Computed values

Crystal & Symmetry & System & Functional & Remark & Result \\
\hline
Cs2SeCl6 & Fm-3m & - & HSE12s & - & theoretical smallest direct gap 3.659 eV \\
ZrCuGe & Pnma & (001) surface, 14.6 Å film & DFT (PBEsol) & - & density of electronic states g(E) within roughly 0.2 eV on either side of the Fermi level 0.651 states/eV per atom \\
CePd2Ge2 & I4/mmm & neutral Ce vacancy, 25-atom cell & SCAN+rVV10 & - & density of electronic states g(E) within roughly 0.4 eV on either side of the Fermi level 1.017 states/eV per atom; spin polarization near the Fermi level 38.60 %; net magnetic moment of the simulation cell (spin only) 4.284 μ_B; largest on-site spin moment 0.854 μ_B \\
Ga$_3$N$_2$P(10$\bar{1}$0) slab & P31m & 10.2 Å thick & r2SCAN meta-GGA & - & average distance from each atom to its closest neighbor 1.987 Å; film thickness (nucleus to nucleus) 9.618 Å; separation of the closest pair of atoms 1.857 Å \\
Ca$_2$ScPd$_3$ & - & (101) film, thickness ≈ 10 Å, indices referred to the ordered cell, Sr substituted for the outermost Ca & HSE06 hybrid DFT & - & density of electronic states g(E) within roughly 0.2 eV on either side of the Fermi level 0.494 states/eV per atom \\
Mg$_2$AlGaS$_5$ & C2/m & - & revTPSS & doubtful: it includes the strain energy of another functional's geometry & formation energy referenced to the P$\bar{3}$m1 phases of Mg$_2$Ga$_2$S$_5$ and Mg$_2$Al$_2$S$_5$ 0.187 meV/atom \\
TaPt$_2$Pd & Pmmn & - & r2SCAN meta-GGA & - & cell parameter a 4.572 Å; b-axis lattice constant 5.551 Å; c 4.865 Å \\
Ba$_5$Co$_5$O$_{14}$ & P$\bar{3}$m1 & - & r2SCAN meta-GGA & - & ΔH$_f$ -2.07 eV atom⁻¹ \\
Ge$_3$Te$_4$ & C2/m & - & DFT (PBEsol) & - & volume per atom 27.0 Å³/atom \\
RuRhCoAl$_3$ & P3m1 & point defect Cd$_{\mathrm{Al}}$ (next to 6 Al, 3 Co, 2 Rh and 3 Ru), 1-in-18 replacement & DFT (PBEsol) & - & energy of substitution 2.71 eV \\
Mg$_2$BeCdS$_4$ & R3m & point defect Mg$_{\mathrm{Be}}^{0}$ (site 1 of 2), 64-atom cell, chemical potentials of the pure elements & DFT (PBEsol) & - & formation energy E$_f$ -1.30 eV \\
In$_2$AlP$_3$ & P3m1 & point defect Mg$_{\mathrm{In}}$ (site 3 of 4), 1-in-16 replacement & DFT (PBEsol) & doubtful: the moment doesn't fit the electron count, so bands are partly filled on this k-mesh & theoretical largest energy gap near the Fermi level 1.123 eV; theoretical highest occupied to lowest unoccupied eigenvalue gap 0.000 eV \\
NiTeO$_4$ & P2$_1$/c & - & r2SCAN meta-GGA & - & largest on-site spin moment 1.677 μ_B \\
Rb$_2$TcCl$_2$Br$_4$(101) slab & I4/mmm & 17.5 Å thick & r2SCAN meta-GGA & - & E$_{surf}$ 0.10 J m-2 \\
Au$_2$Al(100) slab & Pnma & 13.6 Å thick & MACE-MPA-0 (machine-learned potential) & - & E$_{surf}$ 0.93 J m-2 \\
TaW$_7$ & Pm$\bar{3}$ & - & HSEsol & doubtful & density of electronic states g(E) within roughly 0.4 eV on either side of the Fermi level 0.387 states/eV per atom \\
BeHg3S4 & Amm2 & - & r2SCAN meta-GGA & - & theoretical density 6.735 g/cm3; average distance from each atom to its closest neighbor 2.343 Å; cell parameter a 3.962 Å; b-axis lattice constant 8.024 Å; c 11.46 Å; mean separation ⟨d⟩ between sulfur and its 4 closest neighbors 2.468 Å \\
BaSr$_4$Ca$_8$ & C2/m & - & r2SCAN meta-GGA & - & volume per atom 48.7 Å³/atom \\
SrCa$_2$Te$_3$ & P$\bar{3}$m1 & point defect Sb$_{\mathrm{Te}}$ (next to 3 Ca and 3 Sr), 1-in-12 replacement & DFT (PBEsol) & doubtful: the moment doesn't fit the electron count, so bands are partly filled on this k-mesh & net magnetic moment of the simulation cell (spin only) 0.667 μ_B; largest on-site spin moment 0.285 μ_B \\
BaNi$_2$Cu$_3$ & Cmcm & point defect v$_{\mathrm{Ba}}^{0}$, 24-atom host supercell & HSE06 hybrid DFT & - & density of electronic states g(E) within roughly 0.4 eV on either side of the Fermi level 0.376 states/eV per atom \\
HfAuAg & P4/nmm & neutral Hf vacancy, 24-atom cell & HSE06 hybrid DFT & - & density of electronic states g(E) within roughly 0.4 eV on either side of the Fermi level 0.409 states/eV per atom \\
NaFeO$_6$I(11$\bar{2}$0) slab & P312 & 7.5 Å thick & r2SCAN meta-GGA & - & largest on-site spin moment 4.021 μ_B \\
cesium hexachloroniobate(V) & R$\bar{3}$m & point defect Ti$_{\mathrm{Nb}}$, 1-in-4 replacement & HSE06 hybrid DFT & doubtful: it includes the strain energy of another functional's geometry & energy of substitution 1.24 eV \\
CdHgZnSe3 & Cm & - & PET-OMat-S (machine-learned potential) & - & arithmetic mean of the Voigt and Reuss shear moduli 18.18 GPa; VRH Young's modulus 48.23 GPa; Poisson's ratio (Voigt–Reuss–Hill average) 0.326; polycrystalline P-wave velocity 3.402 km s⁻¹; v$_t$ (polycrystal) 1.727 km s⁻¹; elastic Debye temperature θ$_D$ 189.9 K \\
Be$_5$Zn$_5$S$_8$Te$_2$ & Cm & - & AK13 & - & theoretical largest energy gap near the Fermi level 2.451 eV; theoretical highest occupied to lowest unoccupied eigenvalue gap 2.451 eV \\
Zr$_2$TiGeO$_8$ & Imm2 & - & DFT (PBEsol) & - & volume per atom 11.3 Å³/atom \\
Ta$_9$Co$_2$S$_6$ & P$\bar{6}$2m & point defect Ni$_{\mathrm{Co}}$, 1-in-4 replacement & OFR2 & - & density of electronic states g(E) within roughly 0.4 eV on either side of the Fermi level 0.510 states/eV per atom \\
BaZrP$_2$(11$\bar{2}$0) slab & R$\bar{3}$m & 7.8 Å thick & r2SCAN meta-GGA & - & average distance from each atom to its closest neighbor 2.703 Å; film thickness (nucleus to nucleus) 6.571 Å; separation of the closest pair of atoms 2.497 Å \\
Zn$_7$S$_5$SeTe & R3m & point defect v$_{\mathrm{Zn}}^{0}$ (site 1 of 7), 42-atom host supercell & HSE06 hybrid DFT & - & theoretical largest energy gap near the Fermi level 1.714 eV; theoretical highest occupied to lowest unoccupied eigenvalue gap 0.000 eV \\
Mg$_2$Co$_3$Ga(10$\bar{1}$0) slab & P6$_3$/mmc & 12.6 Å thick & HSE06 hybrid DFT & - & density of electronic states g(E) within roughly 0.2 eV on either side of the Fermi level 0.235 states/eV per atom; spin polarization near the Fermi level 11.71 %; largest on-site spin moment 1.919 μ_B \\
Ga$_2$BP$_3$ & P3m1 & point defect v$_{\mathrm{Ga}}^{0}$ (site 4 of 4), 48-atom host supercell & HSE06 hybrid DFT & doubtful: the moment doesn't fit the electron count, so bands are partly filled on this k-mesh & theoretical largest energy gap near the Fermi level 0.528 eV; theoretical highest occupied to lowest unoccupied eigenvalue gap 0.000 eV; net magnetic moment of the simulation cell (spin only) 1.5 μ_B; largest on-site spin moment 0.360 μ_B \\
fluorite-type platinum dialuminide & - & point defect Zn$_{\mathrm{Pt}}$, 6.25% Zn substitution & DFT (PBEsol) & - & density of electronic states g(E) within roughly 0.4 eV on either side of the Fermi level 0.372 states/eV per atom \\